Relaxed structures from a DFT study of an O vacancy holding one H in amorphous In-Ga-Mg oxide (In:Ga:Mg = 1:1:1)

They can include metastable forms and reference structures, such as a clean host or a free molecule. Learned potentials proposed many of the starting structures, and made any amorphous part.

A periodic cell (Ga22HIn22Mg22O87, charge +1), relaxed in HSE06:
154
Lattice="12.3626 0 0 0 12.3626 0 0 0 12.3626" pbc="T T T"
O 11.558 3.96 0.045
Mg 2.708 2.915 0.434
O 4.888 3.381 0.407
In 3.122 9.137 0.555
Ga 5.045 5.211 0.693
O 6.659 6.067 0.825
Ga 10.674 5.43 0.985
O 9.054 4.457 1.13
Ga 0.226 8.218 1.066
O 10.944 9.061 1.091
O 5.85 0.568 1.224
O 0.075 6.393 1.228
O 5.029 8.46 1.206
Mg 11.141 11.074 1.228
O 0.744 11.541 1.291
In 6.799 9.735 1.364
Mg 4.116 12.135 1.383
O 8.329 8.311 1.46
Mg 12.152 2.954 1.707
O 8.286 11.202 1.66
O 3.417 1.5 1.784
Ga 5.174 2.288 1.946
O 1.671 3.571 1.947
Mg 1.937 5.465 1.884
In 8 0.911 2.042
O 9.925 1.915 1.963
O 3.946 5.99 1.968
O 1.692 8.97 2.101
Mg 7.87 6.293 2.342
O 6.965 2.596 2.541
O 9.933 6.512 2.571
Ga 9.947 8.335 2.55
O 11.352 4.44 2.746
Ga 1.701 10.812 2.687
Ga 4.899 7.387 2.83
O 3.554 10.99 2.817
Mg 9.412 3.73 2.94
O 10.693 11.279 3.125
O 0.093 1.88 3.359
In 2.196 2.14 3.385
Ga 11.739 6.214 3.395
O 6.375 10.045 3.406
Ga 8.834 10.927 3.396
O 4.678 3.22 3.53
O 11.773 8.142 3.487
O 6.557 7.167 3.634
O 1.302 6.194 3.682
O 7.889 4.81 3.773
In 10.67 0.94 3.856
Mg 1.578 8.135 3.851
O 3.692 8.104 3.993
O 9.171 9.234 3.991
O 8.525 0.234 4.088
Ga 6.513 3.463 4.131
Ga 4.936 10.934 4.108
O 0.828 10.604 4.249
Mg 11.322 9.844 4.419
Mg 12.032 3.577 4.461
O 5.516 0.218 4.683
O 10.111 2.862 4.694
Mg 7.32 8.807 4.723
O 2.356 0.626 4.892
O 1.813 3.542 4.95
Mg 3.866 4.402 4.912
O 11.58 5.472 5.19
Ga 7.25 5.932 5.153
O 5.798 4.809 5.372
Ga 0.899 11.989 5.495
Mg 7.303 0.342 5.666
O 11.552 0.332 5.72
O 7.228 2.542 5.657
In 1.236 5.956 5.837
O 1.754 8.262 5.815
Ga 3.561 8.624 5.751
O 4.402 10.291 5.777
In 4.099 0.835 6.047
Ga 8.955 3.174 6.067
O 7.511 10.266 6.135
O 3.226 5.734 6.226
O 7.394 7.422 6.18
O 10.964 9.423 6.239
O 4.033 2.996 6.366
O 8.66 5.002 6.457
Ga 2.169 2.991 6.727
In 10.515 6.113 6.829
O 1.244 11.02 7.012
In 5.825 3.669 7.202
In 0.356 9.022 7.196
O 8.384 0.386 7.279
O 0.851 4.115 7.29
O 4.438 8.158 7.305
In 9.229 9.656 7.407
In 5.872 9.805 7.358
In 10.395 0.512 7.526
O 0.139 6.835 7.463
O 5.407 0.79 7.635
O 2.476 1.381 7.62
O 9.883 2.745 7.632
Ga 4.054 6.395 7.725
O 9.706 7.57 8.004
O 5.601 5.554 8.154
In 7.579 6.796 8.21
Mg 11.709 3.257 8.282
O 10.428 11.026 8.534
O 12.104 1.288 8.566
O 7.523 9.049 8.637
In 1.342 12.2 8.643
Mg 7.103 0.809 8.698
O 7.027 2.919 8.687
O 10.701 5.038 8.749
Mg 0.825 5.45 8.743
In 8.73 4.146 8.992
O 2.714 6.256 9.084
In 4.092 1.322 9.178
O 0.739 9.3 9.207
O 5.491 10.624 9.2
O 4.164 3.32 9.677
O 0.507 3.662 9.925
In 10.646 6.859 9.899
O 3.016 12.105 9.852
Ga 7.02 10.167 10.142
In 1.893 7.903 10.201
In 11.451 10.325 10.211
O 7.9 11.848 10.182
Mg 3.44 4.96 10.407
O 0.298 6.377 10.448
O 5.782 1.235 10.534
H 7.644 7.97 10.45
O 10.251 8.746 10.514
Mg 4.131 10.646 10.559
O 0.447 11.903 10.604
In 12.247 1.772 10.668
In 6.004 3.369 10.659
O 10.22 1.768 10.849
O 8 3.85 11.014
O 3.825 8.632 10.969
Ga 9.324 0.184 11.171
O 7.26 8.477 11.181
O 5.001 5.694 11.251
Ga 0.529 4.774 11.429
Mg 5.476 7.557 11.695
Ga 6.534 0.215 11.839
O 10.421 11.304 11.827
O 9.825 6.434 11.862
O 6.102 10.742 11.888
O 2.27 4.775 11.992
O 1.243 8.712 11.985
O 1.416 1.585 12.051
Mg 8.124 5.436 12.084
Ga 1.591 12.1 12.064
Mg 9.422 8.409 12.191
O 8.119 1.116 12.284
Mg 9.339 2.826 12.348
O 3.194 11.174 12.334
